Calculated properties

Mn3NiIr4 (space group Pmmm, #47); DFT-r2SCAN; mean atoms-in-molecules (AIM) charge on Mn 0.89 e; mean atoms-in-molecules (AIM) charge on Ni 0.19 e; mean atoms-in-molecules (AIM) charge on Ir -0.71 e
CdSnSb2 (space group I-42d); r²SCAN+rVV10; interband part of Im ε(ω) at a photon energy of 3 eV 15; interband part of Im ε(ω) at a photon energy of 5 eV 8.2
K3Tl2GaBr6 (space group C2/m, #12); r²SCAN+rVV10; me* along b 0.38 m_0; electron effective mass along a direction 23° from [101] 0.40 m_0; electron effective mass along a direction 19° from [10−1] 0.80 m_0
CaYAuTe3 (space group P21/m, #11); r²SCAN+rVV10 shifted to the HSE06 gap; long-wavelength refractive index 3.10; ε∞ 9.61; n(589 nm) 3.62; birefringence in the long-wavelength limit 0.186; refractive-index anisotropy at 589 nm 0.439; lowest photon energy with direct absorption coefficient α_dir ≥ 1 μm⁻¹ 0.89 eV
ScNiRhSn (space group F-43m); DFT-r2SCAN; occupation n_5s per Sn atom 1.3; occupied Sn 5s band centre relative to EF -8.67 eV; occupation n_5p per Sn atom 3.1; occupied Sn 5p band centre relative to EF -3.85 eV
TbNiGa (space group Pnma, #62); DFT-r2SCAN; bare plasma frequency ωpl 3.40 eV; rms band velocity at the Fermi level 3.67 ×10⁵ m/s; ρ0λ product 16.8 ×10⁻¹⁶ Ω m²; lowest plasma frequency ωp 2.85 eV; highest plasma frequency ωp in any direction 3.84 eV; ρ × λ (best axis) 13.6 ×10⁻¹⁶ Ω m²
YBi2O4Cl (space group P4/mmm); r²SCAN shifted to the HSE06 gap; computed absorption onset relative to the band gap 0.53 eV; lowest photon energy with direct absorption coefficient α_dir ≥ 10 μm⁻¹ 4.63 eV; 589 nm absorption coefficient due to k-conserving transitions 0.00 per μm; ideal solar cell efficiency η (thickness L = 0.5 μm, direct absorption) 4.3 %
MgAu5Zn2 (space group Fmm2, #42); DFT-r2SCAN; average Bader volume per Mg atom 5.5 Å^3; average Bader volume per Au atom 20.5 Å^3; average Bader volume per Zn atom 12.4 Å^3
Ag2TeS (space group C2); DFT-r2SCAN; Ag 4d contribution to N(EF) in states per eV per Ag atom 0.13; Te 5s contribution to N(EF) in states per eV per Te atom 0.013; Te 5p contribution to N(EF) in states per eV per Te atom 0.62; S 3p contribution to N(EF) in states per eV per S atom 0.38
C11H16N4O2S (space group P-1, #2); r²SCAN + spin-orbit coupling; SOC-induced valence-band spin splitting 0.00 meV; spin-splitting parameter α of the valence band 0.00 eV Å; conduction-electron spin splitting 0.00 meV; spin-splitting coefficient α for conduction electrons 0.00 eV Å
LuAuAl (space group P-62m, #189); DFT-r2SCAN; colour parameter L* 79; CIELAB a* (+ red, − green) -1; CIELAB b* 7; C*ab 7
SnV5(PO4)6 (space group P1, #1); r²SCAN+U; nearest-neighbour P–O distance 1.49 Å; nearest-neighbour V–O distance 1.92 Å; nearest-neighbour Sn–O distance 1.98 Å
Ba4Te3Br2 (space group C2/m); r²SCAN+rVV10; computed band gap 2.4 eV
Mg6PdAu2 (space group P-3m1, #164); DFT-r2SCAN; occupation n_4d per Pd atom 9.7; occupied Pd 4d band centre relative to EF -3.04 eV; occupation n_5d per Au atom 9.8; occupied Au 5d band centre relative to EF -5.21 eV
KCuPdSe5 (space group P21/m); DFT-r2SCAN; average Bader volume per K atom 22.4 Å^3; average Bader volume per Cu atom 14.1 Å^3; average Bader volume per Pd atom 21.0 Å^3; average Bader volume per Se atom 28.4 Å^3
Fe3ZnN (space group R-3m, #166); DFT-r2SCAN; nearest-neighbour Fe–N distance 1.91 Å; nearest-neighbour Fe–Zn distance 2.64 Å